Computed values

Q: What does r2SCAN + transition-state theory with a kT/h prefactor give for regular O atom near the a-Al2O3/a-InGaZn4O7 interface (1.9 Å into the amorphous Al2O3 from interface 1, total charge +1, reaction: O-H → H on another O, sought towards the channel's middle) (remark: one path at one site in one model; not checked against measurements)?
A: The log10(kf/s⁻¹) with zero-point energy correction at 125 °C is -5.4 and the log10(kf/s⁻¹) with zero-point energy correction at 400 °C is 2.3.

Q: What does HSE06 on r2SCAN geometries give for an extra Ru atom in amorphous Zn2SiO4 (charge +3, Fermi level at mid-gap, mean over cells' lowest sites) (remark: not checked against measurements; a learned potential made the glass)?
A: The solution energy relative to a free Ru atom is -4.08 eV.

Task: estimate the r2SCAN (VASP) result for Sn on Al's site at the intrinsic stacking fault on (111) in Al (space group Fm-3m) (relative to its site in the bulk) (remark: not checked against measurements).
Answer: site energy at 1.2 Å from the fault center (hexagonal stacking) -0.075 eV, E_site at d = 3.5 Å from the fault center (cubic layer) -0.003 eV, E_site at d = 5.8 Å from the fault center (cubic layer) -0.015 eV and E_site at d = 10.4 Å from the fault center (cubic layer) 0.004 eV

Q: What does DFT-LDA give for Ti-alloyed polar Pca2₁ Hf0.5Zr0.5O2 with Ti on 6.25% of cation sites ((111) film at -3% biaxial strain, one quasi-random Hf15Zr15Ti2O64 cell, single domain, axis 1 the long one and 3 along the polarization as counted from fluorite) (remark: not checked against measurements)?
A: The stiffness coefficient C11 is 473 GPa, the stiffness coefficient C22 is 421 GPa, the stiffness coefficient C33 is 369 GPa, the stiffness coefficient C23 is 143 GPa, the stiffness coefficient C13 is 157 GPa and the stiffness coefficient C12 is 211 GPa.

Q: What does HSE give for Sn on Dy's site in Dy2O3 (space group Ia-3) (on the 8a site with 6 O neighbours at a mean 2.28 Å, with the pure elements as reservoirs) (remark: the guest's 4f shell is frozen; not checked against measurements)?
A: The defect formation enthalpy with the Fermi energy at midgap is 4.89 eV, the equilibrium charge state for a mid-gap Fermi level is 1 e, the defect formation energy of the +1 charge state for EF at the valence band edge is 2.15 eV and the defect formation energy of the -1 charge state for EF at the valence band edge is 10.43 eV.

Q: What does ωB97M-V/SMD//B3LYP-D4 with no outer waters give for the aqueous conversion of [Zn(NO2)(H2O)4]⁺ (distorted octahedral, singlet, ligand bound by 2 O) to [Zn(NO2)(H2O)3]⁺ (trigonal bipyramidal, singlet, ligand bound by 2 O) (balanced by liquid water; ligand, in any protonation state: nitrite) (remark: not checked against measurements)?
A: The standard Gibbs energy change (ΔG°, 25 °C) is 10.8 kJ/mol.

Q: What does HSE06-D3(BJ)//r2SCAN+rVV10 give for the reaction Al(py)* + pyridine(g) → Al(py)2* (py = pyridine) at the added Al atom (originally bonded to 5 F) on α-AlF3(01-12) with one added AlF3 unit (1.92 nm² cell) (remark: not checked against measurements; a state may be metastable; crowded by its periodic images)?
A: The ligand uptake energy (negative = exothermic) is -1.93 eV.

Q: What does r²SCAN give for an O atom (bonded to 1 In, 1 Ga and 2 Zn; 2.88 Å from the defect) at interstitial H (charge -1; as H on metal; nearest metals Zn at 1.7 Å, Ga at 1.7 Å, Zn at 2.3 Å, Zn at 2.7 Å and Ga at 3.1 Å) in amorphous In-Ga-Zn-O (In:Ga:Zn = 4:1:1) (remark: such values missed their lab check; a learned potential made the glass; usually not the lowest form at this charge)?
A: The ¹⁷O NMR quadrupolar coupling parameter C_Q is 3.33 MHz and the ηQ is 0.82.